(110) SnCuScS3 surface (space group Cmc21), 7.2 Å film / HSE06 / conduction band minimum below the vacuum level 3.4 eV
BaAg2SiSe2Te2 (space group C2), (100) surface, 3.7 Å film / vdW-DF-cx / conduction band minimum below the vacuum level 3.2 eV
ZrBrCl (space group R3m), sheet, 4 layers / HSE06+D3(BJ) (remark: doubtful) / conduction band minimum below the vacuum level 4.0 eV
SnCdSb2, (110) surface slab, about 14 Å thick, with Bi for the outermost Sb / r2SCAN / conduction band minimum below the vacuum level 4.2 eV